{"compound": "MFM capacitor at 0 V (ferroelectric: tetragonal P4mm KNbO3 (001), both electrodes: Ag (001))", "system": "17 cation planes thick, ending in NbO2, fcc Ag strained to fit the film, abrupt single-domain model, polarity named as it started", "method": "PBEsol with a finer k-mesh on r²SCAN+rVV10 geometries", "remark": "the same calculation in HSE06 missed its lab check; the film lost most of its polarization as it relaxed; sensitive to the k-mesh; carriers spilled into the film in r2SCAN+rVV10, so barriers and fields reflect a pinned band edge, not the interface; rough, as the potential in the film isn't linear", "n-type SBH (polarization away from the interface) [eV]": -0.41, "n-type SBH (polarization into the interface) [eV]": -0.43, "depth of the valence-band maximum below the electrode Fermi level (P away from the interface) [eV]": 1.93, "Φ_p (P pointing toward the interface) [eV]": 1.94}
{"compound": "one-layer-thick 2D MoS2", "system": "one impact of a neutral 15 eV Ar atom, incident along the normal, aimed at a point 0.1 Å from the highest Mo atom, on a line that passes 1.77 Å from S at the top and 1.80 Å from S at the top, slab at 0 K, depths below the host's highest atom, negative above it", "method": "r²SCAN molecular dynamics", "remark": "one trajectory, not a mean", "increase in potential energy at t = 1.3 fs [eV]": -0.02, "increase in potential energy at t = 8.9 fs [eV]": 0.14, "increase in potential energy at t = 16.7 fs [eV]": 1.26, "increase in potential energy at t = 25.1 fs [eV]": 5.31, "increase in potential energy at t = 31.5 fs [eV]": 9.02, "increase in potential energy at t = 43.4 fs [eV]": 10.95}